Simulation summary

Formula, Symmetry, Case, Method, Remark, Surface formation energy [J/m2]
MgNb₂O₄(010), "Pnnm, orthorhombic", -, r²SCAN, -, 1.51
CuGaGeSiAs₂P₂(011), "P1, triclinic", -, r²SCAN, may be polar, 0.90
Rb₂TeO₃(011̄1), "P3̄, trigonal", -, r²SCAN, perhaps lowered by a distortion, 0.25
ordered IrGe₀.₂₅Si₀.₇₅(001), "Pm, monoclinic", -, r²SCAN, -, 1.90
InGa3Se4, Pnma, (101) surface, r²SCAN+rVV10, -, 0.42
WN₂(311), "Fd3̄m, cubic", -, r²SCAN, may be polar, 1.45
CaSi₂Se₂(101̄2), "P3̄m1, trigonal", -, r²SCAN+rVV10, -, 0.82
MgAuZn2, F-43m, (331) surface, r²SCAN, -, 0.78
SrBeSi(112̄4), "P6₃/mmc, hexagonal", -, r²SCAN, -, 0.99
InPb4Bi, Amm2, (131) surface, r²SCAN, -, 0.29
Nb₁₉Ge₅(102), "P2/m, monoclinic", -, r²SCAN, -, 2.27
Cu₃GeS₄(105), "I4̄2m, tetragonal", -, r²SCAN+rVV10, -, 0.79
BaLa₂Se₂F₄(101), "I4/mmm, tetragonal", -, r²SCAN, -, 0.51
SiO(SO₃), "Pnma, orthorhombic", (001) surface plane, r²SCAN+rVV10, -, 0.30
HfCuSi(001), "I4/mmm, tetragonal", -, r²SCAN, -, 1.99
TiTaO₃N(102̄), "P2₁, monoclinic", -, r²SCAN, -, 1.40